DFT results

* F8Mn3O (P-1, no. 2): r2SCAN+U shifted to the HSE06 gap n(0) 1.91, ε_∞ 3.63, refractive index at 589 nm 2.03, long-wavelength birefringence 0.212, birefringence at 589 nm 0.351, lowest photon energy with direct absorption coefficient α_dir ≥ 1 μm⁻¹ 2.01 eV